Simulation summary

1:2 ordered perovskite Ba₃NiNb₂O₉, (101̄1) facet; r2SCAN; surface energy σ: 1.2 J m⁻²
GeSb₄Te₆S (P3̄m1); HSE06+D3; calculated smallest direct gap: 0.28 eV; calculated fundamental gap including spin–orbit effects: 0.06 eV; density: 6.64 g/cm³; decomposition energy ΔEd (compound minus competing phases): 17 meV/atom